Calculated properties

| Compound | Symmetry | System | Method | Remark | Result |
|---|---|---|---|---|---|
| Ba2SbSnP | P21/m | (010) surface, 6.9 Å film | DFT (r2SCAN) | - | surface energy 0.48 J/m^2 |
| MnPdPt4 | C2/m | - | DFT-PBEsol | not the ground state | total magnetic moment per atom 0.68 μB/atom |
| TiAl6 | C2/m | - | DFT (r2SCAN) | - | V/N 16.2 A^3/atom |
| Y4AgAl3 | P4/mmm | - | DFT-PBEsol | without LO-TO splitting | highest optical phonon frequency at Γ 238 cm⁻¹ |
| D03 Ta3W (110) surface | Fm-3m | 9.2 Å thick film | r2SCAN+SOC | - | surface energy 2.76 J/m^2 |
| Ti2Te3 (100) surface | C2/m | 18.0 Å thick film | LDA (VWN) | - | calculated band gap 0.00 eV |
| RuBiPb | Fdd2 | - | hybrid DFT (HSE06) | - | DOS near EF (about ±0.4 eV) 0.464 states/eV per atom |
| Bi2SSe2 | R3m | sheet, 2 layers | HSE06+D3 | - | calculated band gap 1.18 eV |